Relaxed structures from a DFT study of the reaction Ni* + GaCl3(g) → [1 Ga in Ni's place, with 1 Cl adsorbed]* + NiCl2(g) at a top Ni atom (originally bonded to 5 O) on bare NiO(100)

They can include metastable forms and reference structures, such as a clean host or a free molecule. Learned potentials proposed many of the starting structures, and made any amorphous part.

A slab (ClGaNi79O80, net moment 2 μB), relaxed in r2SCAN+rVV10 with the first 64 atoms held:
161
Lattice="11.7531 0 0 2.9383 11.7208 0 0 0 27.5" pbc="T T F"
O 0 0.001 6
O 2.938 0.001 6
O 5.876 0.001 6
O 8.815 0.001 6
Ni 1.469 1.471 6.013
Ni 4.407 1.471 6.012
Ni 7.346 1.471 6.012
Ni 10.284 1.471 6.012
O 2.938 2.932 6
O 5.876 2.932 6
O 8.815 2.932 6
O 11.753 2.932 6
Ni 1.469 4.401 6.013
Ni 4.407 4.401 6.013
Ni 7.346 4.401 6.013
Ni 10.284 4.401 6.013
O 2.938 5.862 6
O 5.876 5.862 6
O 8.815 5.862 6
O 11.753 5.862 6
Ni 4.407 7.331 6.013
Ni 7.346 7.331 6.013
Ni 10.284 7.331 6.013
Ni 13.222 7.331 6.013
O 2.938 8.792 6
O 5.877 8.792 6
O 8.815 8.792 6
O 11.753 8.792 6
Ni 4.407 10.261 6.013
Ni 7.346 10.261 6.013
Ni 10.284 10.261 6.013
Ni 13.222 10.261 6.013
Ni 2.938 2.915 8.049
Ni 5.877 2.915 8.049
Ni 8.815 2.915 8.049
Ni 11.753 2.915 8.049
Ni 2.938 5.845 8.049
Ni 5.877 5.845 8.049
Ni 8.815 5.845 8.049
Ni 11.753 5.845 8.049
Ni 2.938 8.775 8.049
Ni 5.877 8.775 8.049
Ni 8.815 8.775 8.049
Ni 11.753 8.775 8.049
Ni 2.938 11.705 8.049
Ni 5.876 11.705 8.049
Ni 8.815 11.705 8.049
Ni 11.753 11.705 8.049
O 1.469 1.448 8.062
O 4.407 1.448 8.061
O 7.346 1.448 8.061
O 10.284 1.448 8.062
O 1.469 4.378 8.062
O 4.407 4.378 8.062
O 7.346 4.378 8.062
O 10.284 4.378 8.062
O 4.407 7.308 8.062
O 7.346 7.308 8.062
O 10.284 7.308 8.062
O 13.222 7.308 8.062
O 4.407 10.238 8.062
O 7.346 10.238 8.062
O 10.284 10.238 8.062
O 13.222 10.238 8.062
Ni 1.469 1.442 10.131
Ni 4.407 1.441 10.131
Ni 7.346 1.441 10.131
Ni 10.284 1.442 10.132
O 2.938 2.906 10.131
O 5.878 2.905 10.131
O 8.815 2.907 10.132
O 11.753 2.907 10.132
Ni 1.47 4.372 10.132
Ni 4.407 4.37 10.129
Ni 7.345 4.372 10.131
Ni 10.284 4.372 10.131
O 2.937 5.836 10.128
O 5.878 5.835 10.128
O 8.815 5.836 10.131
O 11.752 5.836 10.131
Ni 4.407 7.302 10.134
Ni 7.347 7.302 10.129
Ni 10.284 7.302 10.131
Ni 13.221 7.302 10.129
O 2.937 8.768 10.129
O 5.878 8.768 10.129
O 8.815 8.767 10.131
O 11.753 8.768 10.131
Ni 4.407 10.233 10.13
Ni 7.345 10.231 10.132
Ni 10.284 10.232 10.131
Ni 13.223 10.232 10.131
O 2.937 11.698 10.131
O 5.877 11.698 10.131
O 8.815 11.697 10.133
O 11.754 11.697 10.132
O 1.468 1.435 12.203
O 4.408 1.434 12.203
O 7.347 1.435 12.203
O 10.283 1.436 12.203
Ni 2.938 2.899 12.212
Ni 5.877 2.899 12.211
Ni 8.814 2.899 12.213
Ni 11.754 2.9 12.213
O 1.473 4.369 12.204
O 4.409 4.359 12.197
O 7.343 4.369 12.204
O 10.283 4.365 12.203
Ni 2.95 5.839 12.204
Ni 5.865 5.839 12.204
Ni 8.814 5.829 12.212
Ni 11.755 5.829 12.212
O 4.407 7.292 12.231
O 7.35 7.295 12.198
O 10.283 7.295 12.203
O 13.218 7.297 12.197
Ni 2.951 8.745 12.206
Ni 5.864 8.745 12.206
Ni 8.813 8.758 12.212
Ni 11.754 8.759 12.212
O 4.407 10.23 12.199
O 7.34 10.221 12.204
O 10.285 10.225 12.202
O 13.228 10.223 12.204
Ni 2.938 11.688 12.212
Ni 5.877 11.688 12.212
Ni 8.814 11.687 12.213
Ni 11.754 11.687 12.213
Ni 1.469 4.344 14.25
Ni 4.407 4.337 14.249
O 2.983 5.859 14.227
O 5.832 5.858 14.227
O 2.981 8.706 14.23
O 5.835 8.705 14.23
Ni 1.47 1.417 14.252
Ni 4.407 1.415 14.252
Ni 7.345 1.413 14.251
Ni 10.285 1.417 14.251
O 2.937 2.889 14.26
O 5.88 2.889 14.26
O 8.811 2.887 14.261
O 11.756 2.887 14.261
Ni 7.347 4.343 14.251
Ni 10.285 4.347 14.252
O 8.808 5.813 14.261
O 11.759 5.814 14.261
Ni 7.353 7.276 14.251
Ni 10.284 7.275 14.252
Ni 13.215 7.276 14.25
O 8.809 8.745 14.261
O 11.759 8.745 14.26
Ni 4.407 10.218 14.251
Ni 7.347 10.208 14.252
Ni 10.284 10.204 14.252
Ni 13.221 10.207 14.252
O 2.935 11.67 14.261
O 5.879 11.669 14.261
O 8.812 11.671 14.261
O 11.757 11.671 14.261
Ga 4.407 7.28 14.532
Cl 4.41 7.284 16.749

A slab (ClGaNi79O80, net moment 2 μB), relaxed in r2SCAN+rVV10 with the first 64 atoms held:
161
Lattice="11.7531 0 0 2.9383 11.7208 0 0 0 27.5" pbc="T T F"
O 0 0.001 6
O 2.938 0.001 6
O 5.876 0.001 6
O 8.815 0.001 6
Ni 1.469 1.471 6.013
Ni 4.407 1.471 6.012
Ni 7.346 1.471 6.012
Ni 10.284 1.471 6.012
O 2.938 2.932 6
O 5.876 2.932 6
O 8.815 2.932 6
O 11.753 2.932 6
Ni 1.469 4.401 6.013
Ni 4.407 4.401 6.013
Ni 7.346 4.401 6.013
Ni 10.284 4.401 6.013
O 2.938 5.862 6
O 5.876 5.862 6
O 8.815 5.862 6
O 11.753 5.862 6
Ni 4.407 7.331 6.013
Ni 7.346 7.331 6.013
Ni 10.284 7.331 6.013
Ni 13.222 7.331 6.013
O 2.938 8.792 6
O 5.877 8.792 6
O 8.815 8.792 6
O 11.753 8.792 6
Ni 4.407 10.261 6.013
Ni 7.346 10.261 6.013
Ni 10.284 10.261 6.013
Ni 13.222 10.261 6.013
Ni 2.938 2.915 8.049
Ni 5.877 2.915 8.049
Ni 8.815 2.915 8.049
Ni 11.753 2.915 8.049
Ni 2.938 5.845 8.049
Ni 5.877 5.845 8.049
Ni 8.815 5.845 8.049
Ni 11.753 5.845 8.049
Ni 2.938 8.775 8.049
Ni 5.877 8.775 8.049
Ni 8.815 8.775 8.049
Ni 11.753 8.775 8.049
Ni 2.938 11.705 8.049
Ni 5.876 11.705 8.049
Ni 8.815 11.705 8.049
Ni 11.753 11.705 8.049
O 1.469 1.448 8.062
O 4.407 1.448 8.061
O 7.346 1.448 8.061
O 10.284 1.448 8.062
O 1.469 4.378 8.062
O 4.407 4.378 8.062
O 7.346 4.378 8.062
O 10.284 4.378 8.062
O 4.407 7.308 8.062
O 7.346 7.308 8.062
O 10.284 7.308 8.062
O 13.222 7.308 8.062
O 4.407 10.238 8.062
O 7.346 10.238 8.062
O 10.284 10.238 8.062
O 13.222 10.238 8.062
Ni 1.469 1.441 10.131
Ni 4.407 1.441 10.131
Ni 7.346 1.441 10.131
Ni 10.284 1.442 10.132
O 2.938 2.906 10.131
O 5.879 2.905 10.131
O 8.816 2.906 10.132
O 11.754 2.907 10.132
Ni 1.47 4.372 10.132
Ni 4.408 4.37 10.129
Ni 7.345 4.371 10.131
Ni 10.284 4.372 10.131
O 2.936 5.836 10.127
O 5.878 5.836 10.127
O 8.814 5.836 10.131
O 11.752 5.836 10.131
Ni 4.407 7.302 10.134
Ni 7.347 7.302 10.129
Ni 10.284 7.302 10.131
Ni 13.221 7.302 10.129
O 2.937 8.768 10.129
O 5.879 8.767 10.128
O 8.816 8.767 10.131
O 11.753 8.768 10.131
Ni 4.407 10.233 10.13
Ni 7.345 10.231 10.132
Ni 10.284 10.232 10.131
Ni 13.223 10.231 10.132
O 2.936 11.699 10.131
O 5.877 11.698 10.131
O 8.815 11.696 10.132
O 11.753 11.697 10.132
O 1.468 1.436 12.202
O 4.409 1.433 12.202
O 7.347 1.435 12.203
O 10.283 1.436 12.203
Ni 2.938 2.899 12.212
Ni 5.876 2.898 12.211
Ni 8.814 2.899 12.213
Ni 11.755 2.9 12.213
O 1.472 4.37 12.204
O 4.408 4.359 12.196
O 7.343 4.369 12.205
O 10.284 4.365 12.203
Ni 2.95 5.839 12.204
Ni 5.865 5.839 12.203
Ni 8.814 5.829 12.212
Ni 11.755 5.829 12.212
O 4.408 7.29 12.23
O 7.349 7.295 12.198
O 10.284 7.295 12.202
O 13.219 7.296 12.198
Ni 2.951 8.745 12.207
Ni 5.864 8.745 12.206
Ni 8.814 8.758 12.212
Ni 11.754 8.758 12.212
O 4.407 10.229 12.199
O 7.342 10.222 12.204
O 10.284 10.227 12.202
O 13.227 10.223 12.205
Ni 2.939 11.688 12.212
Ni 5.876 11.688 12.212
Ni 8.814 11.687 12.213
Ni 11.755 11.687 12.213
Ni 1.469 4.343 14.25
Ni 4.407 4.337 14.248
O 2.983 5.858 14.228
O 5.832 5.859 14.226
O 2.981 8.704 14.232
O 5.835 8.705 14.23
Ni 1.47 1.416 14.252
Ni 4.407 1.415 14.252
Ni 7.345 1.413 14.251
Ni 10.285 1.416 14.252
O 2.936 2.89 14.26
O 5.879 2.888 14.26
O 8.811 2.887 14.261
O 11.756 2.887 14.261
Ni 7.346 4.343 14.251
Ni 10.285 4.347 14.252
O 8.809 5.813 14.261
O 11.759 5.812 14.26
Ni 7.353 7.276 14.25
Ni 10.284 7.275 14.252
Ni 13.215 7.276 14.25
O 8.809 8.745 14.26
O 11.759 8.745 14.261
Ni 4.408 10.218 14.251
Ni 7.347 10.208 14.251
Ni 10.284 10.203 14.252
Ni 13.221 10.208 14.252
O 2.935 11.671 14.261
O 5.879 11.671 14.261
O 8.812 11.671 14.261
O 11.757 11.671 14.261
Ga 4.408 7.28 14.533
Cl 4.406 7.279 16.751

A slab (ClGaNi79O80, net moment 2 μB), relaxed in r2SCAN+rVV10 with the first 64 atoms held:
161
Lattice="11.7531 0 0 2.9383 11.7208 0 0 0 27.5" pbc="T T F"
O 0 0.001 6
O 2.938 0.001 6
O 5.876 0.001 6
O 8.815 0.001 6
Ni 1.469 1.471 6.013
Ni 4.407 1.471 6.012
Ni 7.346 1.471 6.012
Ni 10.284 1.471 6.012
O 2.938 2.932 6
O 5.876 2.932 6
O 8.815 2.932 6
O 11.753 2.932 6
Ni 1.469 4.401 6.013
Ni 4.407 4.401 6.013
Ni 7.346 4.401 6.013
Ni 10.284 4.401 6.013
O 2.938 5.862 6
O 5.876 5.862 6
O 8.815 5.862 6
O 11.753 5.862 6
Ni 4.407 7.331 6.013
Ni 7.346 7.331 6.013
Ni 10.284 7.331 6.013
Ni 13.222 7.331 6.013
O 2.938 8.792 6
O 5.877 8.792 6
O 8.815 8.792 6
O 11.753 8.792 6
Ni 4.407 10.261 6.013
Ni 7.346 10.261 6.013
Ni 10.284 10.261 6.013
Ni 13.222 10.261 6.013
Ni 2.938 2.915 8.049
Ni 5.877 2.915 8.049
Ni 8.815 2.915 8.049
Ni 11.753 2.915 8.049
Ni 2.938 5.845 8.049
Ni 5.877 5.845 8.049
Ni 8.815 5.845 8.049
Ni 11.753 5.845 8.049
Ni 2.938 8.775 8.049
Ni 5.877 8.775 8.049
Ni 8.815 8.775 8.049
Ni 11.753 8.775 8.049
Ni 2.938 11.705 8.049
Ni 5.876 11.705 8.049
Ni 8.815 11.705 8.049
Ni 11.753 11.705 8.049
O 1.469 1.448 8.062
O 4.407 1.448 8.061
O 7.346 1.448 8.061
O 10.284 1.448 8.062
O 1.469 4.378 8.062
O 4.407 4.378 8.062
O 7.346 4.378 8.062
O 10.284 4.378 8.062
O 4.407 7.308 8.062
O 7.346 7.308 8.062
O 10.284 7.308 8.062
O 13.222 7.308 8.062
O 4.407 10.238 8.062
O 7.346 10.238 8.062
O 10.284 10.238 8.062
O 13.222 10.238 8.062
Ni 1.468 1.444 10.138
Ni 4.406 1.442 10.136
Ni 7.347 1.438 10.132
Ni 10.286 1.442 10.136
O 2.939 2.902 10.135
O 5.88 2.903 10.129
O 8.811 2.903 10.129
O 11.751 2.902 10.135
Ni 1.467 4.365 10.138
Ni 4.407 4.364 10.125
Ni 7.348 4.368 10.128
Ni 10.284 4.368 10.128
O 2.939 5.836 10.116
O 5.88 5.836 10.126
O 8.812 5.837 10.127
O 11.754 5.836 10.116
Ni 4.407 7.303 10.11
Ni 7.349 7.304 10.126
Ni 10.284 7.306 10.128
Ni 13.219 7.306 10.137
O 2.939 8.771 10.135
O 5.878 8.773 10.128
O 8.81 8.772 10.129
O 11.753 8.77 10.137
Ni 4.404 10.236 10.134
Ni 7.347 10.238 10.13
Ni 10.287 10.231 10.136
Ni 13.221 10.232 10.137
O 2.939 11.695 10.136
O 5.876 11.696 10.135
O 8.815 11.697 10.134
O 11.757 11.696 10.135
O 1.468 1.431 12.214
O 4.406 1.433 12.209
O 7.347 1.431 12.204
O 10.285 1.433 12.209
Ni 2.929 2.91 12.232
Ni 5.877 2.891 12.211
Ni 8.816 2.892 12.211
Ni 11.76 2.912 12.232
O 1.473 4.351 12.22
O 4.426 4.363 12.186
O 7.342 4.369 12.205
O 10.264 4.354 12.184
Ni 2.923 5.815 12.165
Ni 5.888 5.817 12.188
Ni 8.817 5.829 12.206
Ni 11.755 5.825 12.175
O 4.429 7.312 12.195
O 7.338 7.301 12.198
O 10.265 7.309 12.187
O 13.232 7.301 12.217
Ni 11.763 8.741 12.238
Ni 2.919 8.755 12.219
Ni 5.888 8.776 12.194
Ni 8.817 8.765 12.211
O 4.406 10.22 12.212
O 7.339 10.226 12.213
O 10.287 10.226 12.209
O 13.231 10.218 12.221
Ni 2.937 11.692 12.223
Ni 5.873 11.697 12.22
Ni 8.817 11.69 12.217
Ni 11.758 11.685 12.22
O 11.665 5.817 14.127
O 3.083 5.876 14.145
Ni 4.406 4.328 14.241
Ni 7.357 4.33 14.248
Ni 10.282 4.345 14.241
Ga 4.408 7.287 14.175
Ni 7.367 7.278 14.248
Ni 10.279 7.275 14.241
Ni 1.468 1.449 14.267
Ni 4.403 1.427 14.261
Ni 7.35 1.41 14.255
Ni 10.291 1.421 14.261
O 2.943 2.893 14.275
O 5.887 2.894 14.263
O 8.807 2.881 14.262
O 11.749 2.888 14.274
O 8.787 5.811 14.251
O 5.822 5.896 14.27
O 3.021 8.671 14.304
O 5.81 8.68 14.279
O 11.762 8.74 14.284
O 8.798 8.756 14.265
Ni 4.403 10.235 14.264
Ni 7.359 10.229 14.257
Ni 10.293 10.198 14.261
Ni 13.213 10.194 14.267
O 2.935 11.664 14.272
O 5.88 11.668 14.271
O 8.814 11.676 14.266
O 11.761 11.668 14.266
Ni 1.442 4.439 14.443
Ni 13.19 7.163 14.431
Cl 1.466 5.712 16.508

A slab (ClGaNi79O80, net moment 2 μB), relaxed in r2SCAN+rVV10 with the first 64 atoms held:
161
Lattice="11.7531 0 0 2.9383 11.7208 0 0 0 27.5" pbc="T T F"
O 0 0.001 6
O 2.938 0.001 6
O 5.876 0.001 6
O 8.815 0.001 6
Ni 1.469 1.471 6.013
Ni 4.407 1.471 6.012
Ni 7.346 1.471 6.012
Ni 10.284 1.471 6.012
O 2.938 2.932 6
O 5.876 2.932 6
O 8.815 2.932 6
O 11.753 2.932 6
Ni 1.469 4.401 6.013
Ni 4.407 4.401 6.013
Ni 7.346 4.401 6.013
Ni 10.284 4.401 6.013
O 2.938 5.862 6
O 5.876 5.862 6
O 8.815 5.862 6
O 11.753 5.862 6
Ni 4.407 7.331 6.013
Ni 7.346 7.331 6.013
Ni 10.284 7.331 6.013
Ni 13.222 7.331 6.013
O 2.938 8.792 6
O 5.877 8.792 6
O 8.815 8.792 6
O 11.753 8.792 6
Ni 4.407 10.261 6.013
Ni 7.346 10.261 6.013
Ni 10.284 10.261 6.013
Ni 13.222 10.261 6.013
Ni 2.938 2.915 8.049
Ni 5.877 2.915 8.049
Ni 8.815 2.915 8.049
Ni 11.753 2.915 8.049
Ni 2.938 5.845 8.049
Ni 5.877 5.845 8.049
Ni 8.815 5.845 8.049
Ni 11.753 5.845 8.049
Ni 2.938 8.775 8.049
Ni 5.877 8.775 8.049
Ni 8.815 8.775 8.049
Ni 11.753 8.775 8.049
Ni 2.938 11.705 8.049
Ni 5.876 11.705 8.049
Ni 8.815 11.705 8.049
Ni 11.753 11.705 8.049
O 1.469 1.448 8.062
O 4.407 1.448 8.061
O 7.346 1.448 8.061
O 10.284 1.448 8.062
O 1.469 4.378 8.062
O 4.407 4.378 8.062
O 7.346 4.378 8.062
O 10.284 4.378 8.062
O 4.407 7.308 8.062
O 7.346 7.308 8.062
O 10.284 7.308 8.062
O 13.222 7.308 8.062
O 4.407 10.238 8.062
O 7.346 10.238 8.062
O 10.284 10.238 8.062
O 13.222 10.238 8.062
Ni 1.469 1.44 10.132
Ni 4.408 1.439 10.134
Ni 7.346 1.44 10.132
Ni 10.284 1.442 10.132
O 2.938 2.907 10.131
O 5.877 2.908 10.132
O 8.815 2.908 10.132
O 11.753 2.908 10.131
Ni 1.467 4.368 10.129
Ni 4.407 4.367 10.128
Ni 7.348 4.369 10.13
Ni 10.283 4.373 10.132
O 2.935 5.834 10.128
O 5.877 5.835 10.129
O 8.813 5.836 10.132
O 11.755 5.835 10.131
Ni 4.408 7.301 10.114
Ni 7.349 7.304 10.132
Ni 10.283 7.303 10.132
Ni 13.219 7.302 10.129
O 2.936 8.767 10.132
O 5.875 8.766 10.13
O 8.816 8.765 10.129
O 11.756 8.767 10.131
Ni 4.409 10.235 10.132
Ni 7.348 10.235 10.143
Ni 10.283 10.233 10.133
Ni 13.22 10.235 10.13
O 2.937 11.696 10.132
O 5.875 11.697 10.13
O 8.816 11.698 10.13
O 11.755 11.697 10.132
O 1.462 1.443 12.196
O 4.408 1.445 12.205
O 7.353 1.443 12.195
O 10.284 1.435 12.203
Ni 2.939 2.891 12.214
Ni 5.877 2.892 12.214
Ni 8.816 2.899 12.213
Ni 11.75 2.898 12.213
O 1.474 4.37 12.211
O 4.406 4.372 12.202
O 7.342 4.37 12.209
O 10.284 4.367 12.204
Ni 2.927 5.813 12.192
Ni 5.888 5.817 12.196
Ni 8.815 5.834 12.217
Ni 11.752 5.828 12.214
O 4.396 7.281 12.205
O 7.336 7.286 12.206
O 10.293 7.288 12.197
O 13.231 7.295 12.204
Ni 2.931 8.77 12.2
Ni 5.893 8.776 12.202
Ni 8.811 8.768 12.214
Ni 11.749 8.761 12.214
O 4.398 10.217 12.207
O 7.341 10.218 12.224
O 10.295 10.226 12.202
O 13.229 10.22 12.208
Ni 2.941 11.69 12.216
Ni 5.885 11.683 12.216
Ni 8.808 11.68 12.216
Ni 11.751 11.689 12.215
Ga 4.406 7.279 14.186
O 5.77 8.644 14.235
O 8.848 8.714 14.216
O 5.845 11.712 14.219
O 8.849 11.71 14.22
Ni 1.469 1.416 14.251
Ni 4.409 1.393 14.269
Ni 7.348 1.414 14.25
Ni 10.283 1.414 14.254
O 2.934 2.905 14.262
O 5.88 2.9 14.26
O 8.815 2.889 14.261
O 11.749 2.887 14.262
Ni 1.455 4.326 14.253
Ni 4.41 4.319 14.251
Ni 7.355 4.337 14.254
Ni 10.28 4.349 14.255
O 8.8 5.808 14.262
O 11.769 5.807 14.265
O 3.013 5.893 14.28
O 5.806 5.877 14.276
Ni 7.368 7.312 14.273
Ni 10.282 7.28 14.253
Ni 13.2 7.28 14.254
O 2.999 8.679 14.278
O 11.77 8.749 14.26
Ni 4.435 10.235 14.276
Ni 10.264 10.209 14.267
Ni 13.212 10.22 14.257
O 2.93 11.662 14.262
O 11.762 11.671 14.258
Ni 7.372 10.245 14.461
Cl 7.3 10.175 16.687
